BeRu7Ti6 (R-3), (3-1-21) face by r2SCAN => work function 4.0 eV
Al2ZnRh (I4/mmm), (116) face by r2SCAN => work function 4.4 eV
NiWB (C2/m), (11-2) face, spin polarization neglected by r2SCAN => work function 5.0 eV
NiPd5 (Cmmm), (131) surface by r2SCAN => work function 5.0 eV
CoCaSi2 (R-3m), (10-14) face by r2SCAN => work function 3.9 eV
Ir2Co (P-3m1), (01-11) face by r2SCAN => work function 5.3 eV
half-Heusler NiMgSb, (100) face, spin polarization neglected by r2SCAN => work function 4.0 eV
Zn4CuNi3 (P4/mmm), (103) face, spin polarization neglected by r2SCAN => work function 4.6 eV
Os3Si4P3 (Im-3m), (211) face by r2SCAN => work function 4.9 eV
Tm3Rh4Ge13 (Pm-3n), (211) surface by r2SCAN => work function 4.4 eV
NiCoB2 (P2_1/m), (110) face, spin polarization neglected by r2SCAN => work function 5.2 eV
Al3ZnZr12 (Im-3m), (111) face by r2SCAN => work function 4.1 eV